## SiH4 adsorbed on Si-terminated tetragonal MoSi2(112) precovered with 4.8 Cl per nm², 1.24 nm² cell
rev-vdW-DF2 results
longest Si-H bond length in the adsorbate: 1.50 Å